Calculated properties

Compound	Space group	System	Theory	Remark	Result
bixbyite In<sub>2</sub>O<sub>3</sub>	-	magnesium on the indium site complexed with molybdenum on the indium site, charge +1, spin 1/2, on the In site with 6 O at a mean 2.18 Å and the In site with 6 O at a mean 2.19 Å, about C1 symmetry, nucleus: In with 6 O at 2.12 to 2.29 Å, 3.34 Å from the atom with the most spin	PBEsol on HSE06 geometries	the sign means little, as η is near 1	quadrupolar coupling constant C<sub>Q</sub> of ¹¹⁵In -114 MHz
amorphous SiO2 on amorphous InGaZnO4 (model 2)	-	Ga atom (bonded to 4 O at 1.75 to 1.94 Å; 3.3 Å from the defect's centre; 4.8 Å into the amorphous InGaZnO4 from the interface) at an O vacancy with added H (charge +3; 2.4 Å into the amorphous InGaZnO4 from the interface) in a stack	HSE06 hybrid DFT	one small model of the interface; includes a wider rearrangement of the stack; an unsure alignment; atoms move off their sites; the passivant doesn't stay bonded at the defect	gallium partial atomic charge (IAO scheme, ground state) 1.07 e
bare In<sub>0.5</sub>Ga<sub>0.5</sub>As (110) substrate	-	I atom (bonded to In of the surface) of reacted SiH2I2 (split into H2ISi (on As) and I (on In)), surface coverage 0.69 nm⁻²	PBEsol ΔSCF on r²SCAN+rVV10 geometries	not checked against measurements; the alloy is an ordered stand-in; other products may be lower	I 3d5/2 binding energy shift relative to I bonded to Si in gas-phase SiH<sub>2</sub>I<sub>2</sub> -2.87 eV
hydroxylated α-cristobalite SiO<sub>2</sub>(101) (single silanols, 4.9 OH/nm²)	-	band of the C-C stretch of CH bonded to two C and Ru (mixed with the bend of CH bonded to two C and Ru; scissor of CH2 bonded to C and Ru; one mode per cell) at the reacting site after the step O-H* + Ru(EtCp)(dmpd) → O-Ru(dmpd)* + EtCpH (dmpd = 2,4-dimethylpentadienyl), in-plane cell area of 1.6 nm²	DFT (PBEsol)	such values missed their lab check in r2SCAN+rVV10; the product may have lower forms	ω<sub>harm</sub> 1482 cm^-1
the gas-phase dissociative electron attachment e⁻ + BCpMe2 → BMe2⁻ + Cp	-	-	ωB97M-V//ωB97X-D3(BJ)	not checked against measurements	minimum energy thermochemically required for the reaction at 0 K 3.63 eV
4H-SiC	-	magnesium on the silicon site complexed with a carbon self-interstitial, at the k site of the Si sublattice, magnetization 1 μB (charge state +1) and 0 μB (charge state 0), metastable geometry in charge state 0	r2SCAN meta-GGA	it has rearranged away from the named sites; from an extrapolated curve; such barriers missed their lab check, and real ones can be far lower	classical hole-capture energy barrier from the crossing of the configuration-coordinate curves, initial charge 0 0.00 eV
reaction PtCl2(CO)2* → PtCl2(CO)* + CO* on Si-terminated PtSi(011) (axes b < a < c) precovered with 2.5 H per nm²	-	in-plane cell area 1.58 nm²	rev-vdW-DF2	this method missed its lab check on clean surfaces' barriers; a lower path, on which other bonds change too, may exist; any barrier to entering the layer is left out	saddle-point energy with respect to the gaseous reactant -1.53 eV
vacancy on the Si sublattice near the nitrided SiO<sub>2</sub>/4H-SiC interface on the polar faces	-	6.4 Å into the 4H-SiC from interface 2, the C face, (000-1), of 4H-SiC against nitrided SiO2, at a site bonded to 4 C, Fermi level at the VBM of 4H-SiC, against Si	HISS	one site in one model; the defect moves or rebonds away from this site; not checked against measurements	formation energy of the +2 charge state 4.25 eV; formation energy of the +1 charge state 5.76 eV; formation energy of the 0 charge state 8.06 eV
slab model of the orthorhombic Pca21 ZrO<sub>2</sub> (011) surface (free-standing, 8 cation layers)	-	polar c axis, OH⁻ groups added to the positive face and H⁺ ions to the negative face, 2 of each per 38 Å² surface cell	HSE06 on r²SCAN+rVV10 geometries	not checked against measurements; includes the effect of the field from its faces' net charge; the bare film is only metastable; it may have no barrier to the lower form; only metastable	reaction energy relative to the bare film per pair of charges added to the surfaces, with uptake of H<sub>2</sub>O (negative if favorable) -1.346 eV
hydroxylated m-HfO<sub>2</sub>(-111) with 2.3 terminal and 2.3 bridging OH groups per nm²	-	band of the Hf-O stretch of OH bonded to Hf (one mode per cell) at the reacting site before the step O-H* + TaCl5 → O-TaCl4* + HCl, in-plane cell area of 1.3 nm²	r²SCAN+rVV10	not checked against measurements; less sure, as it couples to atoms that were held	integrated IR absorption intensity per cell, polarised along the surface normal 27 km/mol
single Co adatom on Cu(100) with 0.25 ML Ag substituted into the top layer	-	-	RPBE	the same calculation in r2SCAN+rVV10 missed its lab check on metal adatoms; the added element's arrangement is assumed	E<sub>ads</sub> (vs. isolated atom, negative = bound) -2.447 eV
addition reaction VOCl<sub>3</sub> + SiH<sub>2</sub>Cl<sub>2</sub> → V(SiH<sub>2</sub>ClO)Cl<sub>4</sub> in the gas phase	-	-	CCSD(T)//ωB97X-D3(BJ)	not checked against measurements; its basis overbinds saddles with such heavy atoms, so the barrier is probably too low	Δ‡H at 298 K (singlet PES, referenced to separated reactants) 127.7 kJ mol⁻¹
ZrC	Fm-3m	vacancy-mediated cobalt diffusion, on the Zr sublattice, in a pair with one Zr vacancy	r2SCAN meta-GGA	-	QTAIM (Bader) net atomic charge of Co at the saddle point 0.65 e; Co magnetic moment at the saddle point 1.86 μB; defect relaxation volume in the saddle-point configuration -1.4 Å^3; minimum Co-C distance at the transition state 1.84 Å
CH<sub>3</sub>C(CH<sub>2</sub>)OH* on Al-terminated NiAl(100)	-	-	optB88-vdW//rev-vdW-DF2	the same calculation in rev-vdW-DF2 missed its lab check	E<sub>ad</sub> (negative = bound) -2.39 eV; formation energy relative to CH<sub>4</sub>(g), H<sub>2</sub>O(g) and H<sub>2</sub>(g) 0.93 eV
NH<sub>2</sub>* + O* -> NH* + OH* on Si/Ti-terminated C54 TiSi<sub>2</sub> (131) (lattice parameters a < b < c)	-	-	harmonic transition-state theory on rev-vdW-DF2	this method missed its lab check on barriers; a much lower path may exist	log10 of the forward rate coefficient in s⁻¹ per surface site at 200 °C, for unit coverages of the reactants -0.6; log10 of the forward rate coefficient in s⁻¹ per surface site at 300 °C, for unit coverages of the reactants 1.8; log10 of the forward rate coefficient in s⁻¹ per surface site at 400 °C, for unit coverages of the reactants 3.5; log10 of the reverse rate coefficient in s⁻¹ per surface site at 300 °C, for unit coverages of the reacting species 1.9
Si(110):H (1 H per top Si)	-	etch step Cl2(g) → Cl (on a further Si) + Cl (on the site's own Si and its neighbour Si), with the surface's Si-Si and Si-Si parted (the first reaction of Cl2 near the Si-Si back bond of (*Si)(*SiH)2SiCl), simulation cell of 1.25 nm²	transition-state theory on r²SCAN+rVV10	this method missed its lab check on barriers; a lower path may exist; another bond may react more easily	log10(r/s⁻¹) for barrier crossing per vacant site from the gas at 1 Torr and 25 °C -5.9; log10(r/s⁻¹) for barrier crossing per vacant site from the gas at 1 Torr and 250 °C -2.2; log10(r/s⁻¹) for barrier crossing per vacant site from the gas at 1 Torr and 600 °C -0.1; log10(k/s⁻¹) for barrier crossing from the adsorbed state at 25 °C 1.0; log10(k/s⁻¹) for barrier crossing from the adsorbed state at 250 °C 5.8